| Formula | Symmetry | Case | Theory | Remark | Calculated electronic band gap [eV] |
|---|---|---|---|---|---|
| tetragonal Pd₂AuZn₃ | P4/mmm | under an applied pressure of 5 GPa | GGA-PBEsol | - | 0.00 |
| tetragonal NaMg₄Sb₃ | P4/mmm | under an applied pressure of 2 GPa | HSE | - | 0.57 |
| tetragonal Hf₂Nb₂In | I4/mmm | - | GGA-PBEsol | - | 0.00 |
| cubic Mn₂FeIn | F4̄3m | - | DFT-LDA | not the ground state | 0.00 |